{"compound": "interstitial N at the coincidence interface of tetragonal WSi2(110) with N-terminated TiN(111)", "system": "Γ = 1/0.71 atoms/nm², 4:9 interface supercell, twisted by 0.2°, TiN lattice strained 1.2% and 0.4%", "method": "r2SCAN", "remark": "not checked against measurements; an idealized interface, with no sites tried inside the TiN; the fracture surfaces are metastable", "EFS^seg, bulk WSi2 interstitial site to WSi2 fracture surface (negative if bound) [eV]": -4.22}